| compound | system | theory | remark | result |
|---|---|---|---|---|
| MeCpH adsorbed on bare Cu(111) | non-dissociative adsorption, θ = 1.14 nm⁻² | r²SCAN+rVV10 | - | Q$_{Bader}$(adsorbate), net -0.04 e; Φ(with adsorbate) − Φ(without adsorbate) -1.32 eV |
| 3-hexyne adsorbed on bare θ-TaN(0001), ending in Ta | non-dissociative adsorption, θ = 1.12 nm⁻² | r²SCAN+rVV10 | the surface is metastable, as it has a lower form | Q$_{Bader}$(adsorbate), net -1.56 e; Φ(with adsorbate) − Φ(without adsorbate) -1.19 eV |
| Mo(PhEt) adsorbed on Mo(110) | PhEt: ethylbenzene | rev-vdW-DF2 | - | adsorbate net charge from Bader charge analysis -1.12 e; Δφ on adsorption at 1.12 nm² per adsorbate -0.98 eV; highest unscaled harmonic adsorbate frequency ω$_{max}$ 3066 1/cm |
| VO(OiPr)3 adsorbed on α-cristobalite SiO2(101) with 4.9 single silanols per nm² | non-dissociative adsorption, θ = 0.61 nm⁻² | r²SCAN+rVV10 | - | Q$_{Bader}$(adsorbate), net 0.07 e; adsorption-induced change in vacuum level, ΔE$_{vac}$ -0.58 eV |